DFT results

When ZrC (Fm-3m) is measured, the mean surface energy is 0.9 J/m². Calculations on the (110) rocksalt ZrC surface (10.0 Å thick film) with PET-OMAD-S (machine-learned potential) yield a surface energy γ of 3.39 J/m2.
With DFT-PBE, we obtain for the (010) orthorhombic CuSe₂ surface (15.6 Å thick film) a surface energy γ of 0.15 J/m2.